We ran DFT (r2SCAN) on the (100) face of NiPt [C2/m] (Pt-terminated, with Ni beneath) and found that its E_surf is 1.8 J m-2.